DFT results

TM run on ScGa2 [P6/mmm] finished: density of states within about 0.4 eV of the Fermi level = 0.391 states/eV per atom
GGA-PBEsol run on TiVB2 [Pmc21], 2 + 2 superlattice finished: theoretical band gap = 0.00 eV